{"formula": "Y2Mo2O7", "sg": "I4_1/a, tetragonal", "xc": "r2SCAN+U", "largest atomic moment [μB]": 1.15, "magnetisation [T]": 0.34}